Zn4AuPd3 (space group P4/mmm), (110) slab, 4.1 Å film by r²SCAN -> specific surface energy 1.31 J m-2
AuPtW (space group P4/nmm), (001) slab, 12.3 Å film by optB88-vdW (remark: doubtful: it includes the strain energy of another functional's geometry) -> specific surface energy 0.97 J m-2
Al2GaP3 (space group P31m), (10-10) slab, 17.3 Å film by r²SCAN+D3(BJ)-ATM -> specific surface energy 1.00 J m-2
scheelite LuLiF4, (001) slab, 10.5 Å film by WC (remark: doubtful: it includes the strain energy of another functional's geometry) -> specific surface energy 0.78 J m-2
InTi3 (space group Pm-3m), (111) slab, 9.5 Å film by PET-OMAD-S (machine-learned potential) -> specific surface energy 1.64 J m-2
RuNb8 (space group I4/mmm), (101) slab, 9.2 Å film by HSE (remark: doubtful: it includes the strain energy of another functional's geometry) -> specific surface energy 2.66 J m-2
PdMgSrSi2 (space group I-4m2), (100) slab, 6.3 Å film by LDA (remark: doubtful: it includes the strain energy of another functional's geometry) -> specific surface energy 1.33 J m-2
Ru5NbTi4 (space group P4/mmm), (110) slab, 8.7 Å film by HSE (remark: doubtful: it includes the strain energy of another functional's geometry) -> specific surface energy 2.81 J m-2
PtCaGe (space group Imm2), (100) slab, 6.5 Å film by r²SCAN+rVV10 (remark: doubtful: it includes the strain energy of another functional's geometry) -> specific surface energy 1.33 J m-2
ordered Cs0.4Li0.6Br (space group C2/m), (010) slab, 4.3 Å film by GGA-PBEsol -> specific surface energy 0.14 J m-2
TaO (space group Pm-3m), (110) slab, 9.9 Å film by SevenNet-l3i5 (machine-learned potential) -> specific surface energy 2.53 J m-2
SrY2Ni4Ga2 (space group C2/m), (110) surface, 7.6 Å film by GGA-PBEsol -> specific surface energy 1.50 J m-2
SnPd5 (space group C2/m), (100) slab, 12.4 Å film by GGA-PBEsol -> specific surface energy 1.78 J m-2
Al4GaP4As (space group Cm), (010) slab, 3.9 Å film by GGA-PBEsol -> specific surface energy 0.75 J m-2
Al5Ti (space group Cmmm), (010) slab, 12.5 Å film by PET-OMAD-S (machine-learned potential) -> specific surface energy 1.13 J m-2
MnMoAs (space group F-43m), (110) slab, 11.9 Å film by r²SCAN (remark: doubtful) -> specific surface energy 1.91 J m-2